Computed values

[DFT (r2SCAN)] zinc-blende GaAs (F-43m), Sn on Ga's site, charge +1 (remark: such values missed their lab check, which had only other elements; one k-point can split like atoms by about 0.3 eV): initial-state Ga 2p binding-energy shift from the perfect crystal (mean over 11 atoms 4.1 Å from the defect's centre) = 0.25 eV